Simulation summary

CaLa2MnO6 in R-3; r2SCAN+U; ⟨V_Bader⟩(Ca): 10.4 Å³; ⟨V_Bader⟩(La): 18.5 Å³; ⟨V_Bader⟩(Mn): 6.5 Å³; ⟨V_Bader⟩(O): 12.8 Å³
La(IO3)3 in Cc; r2SCAN meta-GGA; ⟨V_Bader⟩(La): 17.9 Å³; ⟨V_Bader⟩(I): 16.8 Å³; ⟨V_Bader⟩(O): 15.0 Å³
Sc2Rh5ZnB2 in P4/mbm; r2SCAN meta-GGA; ⟨V_Bader⟩(Sc): 9.8 Å³; ⟨V_Bader⟩(Rh): 17.0 Å³; ⟨V_Bader⟩(Zn): 11.6 Å³; ⟨V_Bader⟩(B): 7.4 Å³
CsLuMnS3 in Cmcm; r2SCAN+rVV10; ⟨V_Bader⟩(Cs): 36.3 Å³; ⟨V_Bader⟩(Lu): 13.7 Å³; ⟨V_Bader⟩(Mn): 12.8 Å³; ⟨V_Bader⟩(S): 31.6 Å³
YAB (YAl3(BO3)4) in R32; r2SCAN meta-GGA; ⟨V_Bader⟩(Y): 12.4 Å³; ⟨V_Bader⟩(Al): 3.2 Å³; ⟨V_Bader⟩(B): 1.4 Å³; ⟨V_Bader⟩(O): 12.7 Å³
CuC10N3H9Cl2 in C2; r2SCAN+rVV10; ⟨V_Bader⟩(Cu): 12.4 Å³; ⟨V_Bader⟩(C): 9.8 Å³; ⟨V_Bader⟩(N): 12.5 Å³; ⟨V_Bader⟩(H): 5.8 Å³; ⟨V_Bader⟩(Cl): 33.0 Å³
Y3Zn2Al in P-3m1; r2SCAN meta-GGA; ⟨V_Bader⟩(Y): 17.7 Å³; ⟨V_Bader⟩(Zn): 26.9 Å³; ⟨V_Bader⟩(Al): 31.2 Å³
Li2Co(SO4)2 in P2_1/c; r2SCAN+U; ⟨V_Bader⟩(Li): 3.0 Å³; ⟨V_Bader⟩(Co): 9.5 Å³; ⟨V_Bader⟩(S): 3.4 Å³; ⟨V_Bader⟩(O): 15.5 Å³
MgTi11O20 in Pm; r2SCAN+U; ⟨V_Bader⟩(Mg): 4.7 Å³; ⟨V_Bader⟩(Ti): 7.8 Å³; ⟨V_Bader⟩(O): 14.3 Å³
MnPd3Ge2 in Pnma; r2SCAN meta-GGA; ⟨V_Bader⟩(Mn): 11.3 Å³; ⟨V_Bader⟩(Pd): 16.7 Å³; ⟨V_Bader⟩(Ge): 14.4 Å³
Sc4Ru3Al in R-3m; r2SCAN meta-GGA; ⟨V_Bader⟩(Sc): 10.4 Å³; ⟨V_Bader⟩(Ru): 24.6 Å³; ⟨V_Bader⟩(Al): 19.7 Å³
Th5Bi3 in P6_3/mcm; r2SCAN+rVV10; ⟨V_Bader⟩(Th): 30.1 Å³; ⟨V_Bader⟩(Bi): 34.5 Å³
KAcSiS4 in P2_1/m; r2SCAN+rVV10; ⟨V_Bader⟩(K): 21.7 Å³; ⟨V_Bader⟩(Ac): 24.1 Å³; ⟨V_Bader⟩(Si): 5.5 Å³; ⟨V_Bader⟩(S): 33.2 Å³
SrErCuTe3 in Cmcm; r2SCAN+rVV10; ⟨V_Bader⟩(Sr): 20.3 Å³; ⟨V_Bader⟩(Er): 16.4 Å³; ⟨V_Bader⟩(Cu): 16.0 Å³; ⟨V_Bader⟩(Te): 40.3 Å³
Ni2Pd3Pt2 in C2/m; r2SCAN meta-GGA; ⟨V_Bader⟩(Ni): 10.5 Å³; ⟨V_Bader⟩(Pd): 14.4 Å³; ⟨V_Bader⟩(Pt): 17.1 Å³
C4H6O2S4 in P-1; r2SCAN+rVV10; ⟨V_Bader⟩(C): 8.8 Å³; ⟨V_Bader⟩(H): 6.0 Å³; ⟨V_Bader⟩(O): 17.7 Å³; ⟨V_Bader⟩(S): 23.5 Å³
Sr5Fe4WO15 in C2/m; r2SCAN+U; ⟨V_Bader⟩(Sr): 15.5 Å³; ⟨V_Bader⟩(Fe): 7.0 Å³; ⟨V_Bader⟩(W): 8.2 Å³; ⟨V_Bader⟩(O): 12.3 Å³
Mg2FePtO6 in R3; r2SCAN+U; ⟨V_Bader⟩(Mg): 4.7 Å³; ⟨V_Bader⟩(Fe): 7.5 Å³; ⟨V_Bader⟩(Pt): 11.9 Å³; ⟨V_Bader⟩(O): 12.6 Å³
SrAuIn in P-6m2; r2SCAN meta-GGA; ⟨V_Bader⟩(Sr): 19.9 Å³; ⟨V_Bader⟩(Au): 33.6 Å³; ⟨V_Bader⟩(In): 29.5 Å³
TiNiGe2 in P4/nmm; r2SCAN meta-GGA; ⟨V_Bader⟩(Ti): 10.4 Å³; ⟨V_Bader⟩(Ni): 12.2 Å³; ⟨V_Bader⟩(Ge): 17.7 Å³
KNaMnO2 in Cccm; r2SCAN+U; ⟨V_Bader⟩(K): 19.8 Å³; ⟨V_Bader⟩(Na): 8.5 Å³; ⟨V_Bader⟩(Mn): 12.8 Å³; ⟨V_Bader⟩(O): 18.2 Å³
Ba7Ge(BO3)6 in R-3; r2SCAN meta-GGA; ⟨V_Bader⟩(Ba): 24.0 Å³; ⟨V_Bader⟩(Ge): 6.3 Å³; ⟨V_Bader⟩(B): 1.6 Å³; ⟨V_Bader⟩(O): 15.6 Å³
ScHf2Ni4Ge2Si2 in Immm; r2SCAN meta-GGA; ⟨V_Bader⟩(Sc): 11.0 Å³; ⟨V_Bader⟩(Hf): 13.0 Å³; ⟨V_Bader⟩(Ni): 13.1 Å³; ⟨V_Bader⟩(Ge): 20.0 Å³; ⟨V_Bader⟩(Si): 14.1 Å³
Mg2MnPt3 in Cmmm; r2SCAN meta-GGA; ⟨V_Bader⟩(Mg): 5.1 Å³; ⟨V_Bader⟩(Mn): 10.5 Å³; ⟨V_Bader⟩(Pt): 23.6 Å³